Calculated properties

Task: estimate the r2SCAN+rVV10 result for tetragonal (P42/nmc) ZrO₂:La with La at a cation-site fraction of 6.25% and compensating V_O at an O-site fraction of 1.56% (coherent with the (001) plane of the polar phase at -1% biaxial strain, in its own most stable orientation, one SQS supercell (Zr₃₀La₂O₆₃)).
Answer: mean Bader charge of La 2.14 e, mean Bader charge of Zr 2.69 e and mean Bader charge of O -1.35 e

Task: estimate the r2SCAN+rVV10 result for tetragonal (P42/nmc) Hf₀.₅Zr₀.₅O₂:La with La at a cation-site fraction of 6.25% and compensating V_O at an O-site fraction of 1.56% (coherent with the (111) plane of the polar phase at +1% biaxial strain, in its own most stable orientation, one SQS supercell (Hf₁₅Zr₁₅La₂O₆₃)) (remark: the tetragonal cell is distorted, and is tetragonal only on average).
Answer: mean Bader charge of La 2.15 e, mean Bader charge of Hf 2.73 e, mean Bader charge of Zr 2.69 e and mean Bader charge of O -1.36 e

Q: What does r2SCAN+rVV10 give for HfO₂:La (Pca2₁, 6.25% cation-site substitution, 1.56% of O sites vacant for charge balance) ((111) film, -1% biaxial strain, one Hf₃₀La₂O₆₃ SQS)?
A: The mean Bader charge of La is 2.13 e, the mean Bader charge of Hf is 2.72 e and the mean Bader charge of O is -1.36 e.

Q: What does r2SCAN+rVV10 give for the P21/c polymorph of ZrO₂ with an overall cation-site La occupancy of 12.5%, a compensating O-site vacancy fraction of 3.12% and the dopants ordered to fill contiguous cation planes one at a time, perpendicular to the polar polymorph's c axis (supercell of Zr₂₈La₄O₆₂, σij = 0 for all components)?
A: The mean Bader charge of La is 2.15 e, the mean Bader charge of Zr is 2.67 e and the mean Bader charge of O is -1.34 e.